Calculated properties

α-cristobalite SiO2(101) with 4.9 single silanols per nm², band of the Si-O stretch of OH bonded to Si (mixed with the bend of OH bonded to Si; motion of the slab's own bonds; 6 modes per cell) at the reacting site before the step O-H* + Mo(NtBu)2(NMe2)2 → O-Mo(NtBu)2(NMe2)* + HNMe2, 1.6 nm² cell by r2SCAN+rVV10 → d_avg of the bonds involved in the stretching mode 1.630 angstrom, Cartesian force constant of the bonded pair projected onto the bond axis 26.3 eV/Å², proportion of the band due to the named motion 54 %